compound, case, functional, remark, result
gaseous La(CF3)2, name: bis(trifluoromethyl)lanthanum, B2GP-PLYP-D3(BJ)//ωB97X-D3(BJ), not checked against measurements; the neutral has a lower form, vertical ionization potential 6.11 eV; adiabatic ionization energy (AIE) including structural rearrangement of the cation 4.26 eV; VEA 0.86 eV; adiabatic EA with rearrangement of the anion 3.03 eV
amorphous Al2O3 with 7.2 OH per nm², "reaction O-H* + MoO2Br2 → O-MoO2Br* + HBr at a full inhibitor layer of (dimethylamino)trimethylsilane (bound by SiMe3(NMe2) + H* → SiC3H9* + C2H7N; 2.7 per nm²), less one molecule per cell,, 1.11 nm² cell, gas at 10 Pa", transition-state theory on HSE06-D3(BJ)//r²SCAN+rVV10, not checked against measurements; one patch of a glass that a learned potential made; the slab has a lower form; with estimated vibrations, "activation energy for reaction out of the adsorbed state from the Arrhenius equation at 400 °C 0.68 eV; log10[k(400 °C)/s⁻¹] for the adsorbed precursor state reacting 8.1; log k_b (base 10, backward reaction, s⁻¹) at 400 °C 12.2; E_a for desorption of the gaseous product (Arrhenius, 400 °C) 0.36 eV; log10(k_des/s⁻¹) of the gaseous product at 400 °C 12.1; decadic logarithm of the reaction probability per incident molecule at 400 °C 0.0"
gaseous RuCpH, name: (cyclopentadienyl)hydridoruthenium, ωB97M-V//ωB97X-D3(BJ), -, contribution of ruthenium 4d atomic orbitals to the molecular orbital that loses an electron on vertical ionization 76 %; contribution of carbon 2p atomic orbitals to the molecular orbital that loses an electron on vertical ionization 14 %; contribution of hydrogen 1s atomic orbitals to the molecular orbital that loses an electron on vertical ionization 7 %; root-mean-square radius of the orbital emptied on vertical ionisation 1.4 Å
adsorbate-free m-HfO2(-111), "ligand transfer O* + CCl4 → O-CCl3* + Cl*, which hands Cl to a top Hf atom (originally bonded to 6 O), 1.31 nm² cell", r²SCAN+rVV10, not checked against measurements; a lower path may exist; the ligand ends on another atom; the saddle may be that of another motion, activation barrier relative to the adsorbed state 1.53 eV; TS energy relative to separated reactants 0.67 eV; reverse barrier 3.99 eV; largest cumulative energy rise between any state and a later one on the reaction pathway 1.53 eV
amorphous Ga2O3, "Ga atom (bonded to 4 O at 1.82 to 1.86 Å), defect-free, quenched sample 4", HSE06 on r²SCAN geometries, such values missed their lab check; a learned potential made the glass, C_Q(⁷¹Ga) -6.9 MHz
gas-phase ion-pair formation e⁻ + Mo(NtBu)2(NMe2) → Mo(NtBu)(NMe2)⁻ + NtBu⁺ (rearranged) + e⁻, -, PBE0-D3(BJ)//ωB97X-D3(BJ), not checked against measurements, thermochemical threshold E_th(0 K) 9.98 eV
amorphous Si3N4 with 4.3 NH2 and 4.3 NH per nm², "reaction N-H* + Ru(EtCp)2 → N-Ru(EtCp)* + EtCpH (Ru(EtCp)2 = bis(ethylcyclopentadienyl)ruthenium) at a full inhibitor layer of benzoic acid (bound by PhCOOH + NH2* → C7H5O2* + NH3; 4.3 per nm²), less one molecule per cell,, 1.16 nm² cell", ωB97M-V//r²SCAN+rVV10, "not checked against measurements; from a constrained structure, not a true saddle; its edge-sharing tetrahedra may be unusually reactive; one patch of a glass that a learned potential made; the slab has a lower form", "TS energy relative to separated reactants 4.72 eV; activation energy from the adsorbed state 5.72 eV; change in transition-state energy due to the inhibitor (inhibited − uninhibited, most favorable site on each) 2.73 eV"
solid C9H27PSi3 (SMILES C[Si](C)(C)P([Si](C)(C)C)[Si](C)(C)C), "molecular crystal, space group P21/c, 4 formula units per primitive cell", r²SCAN+rVV10//rev-vdW-DF2, the same calculation in rev-vdW-DF2 missed its lab check on differences between like compounds, static sublimation energy without vibrational contributions 91.1 kJ/mol; ΔH_sub(298 K) 87.5 kJ/mol
Ru(0001) + 1.0 Cl nm⁻² (terrace), "etch step *RuO2 + *Cl → RuO2Cl(g) (the Ru is an adatom, and takes Cl from the terrace), 1.01 nm² cell", RPBE//r²SCAN+rVV10, not checked against measurements; a structure isn't fully relaxed; its electronic state is in doubt; the open-shell product is less sure, reaction energy of the product desorption step 2.45 eV
amorphous In-Ga-Zn oxide (In:Ga:Zn = 1:2:1), "Ga atom (bonded to 4 O; 2.83 Å from the defect) at an O vacancy (charge +2; the missing O was bonded to 3 Ga; nearest metals Ga at 2.5 Å, Ga at 2.6 Å, Ga at 2.8 Å, Zn at 3.5 Å and Ga at 3.6 Å)", r²SCAN, such values missed their lab check; a learned potential made the glass; includes a lasting rearrangement of the glass, C_Q(⁷¹Ga) 33.1 MHz; quadrupole asymmetry parameter η 0.29
the gas-phase dissociation IrMe(CO)4⁻ → Ir(CO)4⁻ + CH3, -, ωB97M-V//ωB97X-D3(BJ), not checked against measurements, fragmentation energy at 0 K -0.01 eV
hafnon (HfSiO4), boron in an interstitial position, G0W0 from r²SCAN + r²SCAN relaxation energies, a lower state may be missing; an unsure finite-size correction; the host's gap may be too narrow; not converged with the cell's size; not checked against measurements, charge-state transition level (+/3+) referenced to the VBM 4.88 eV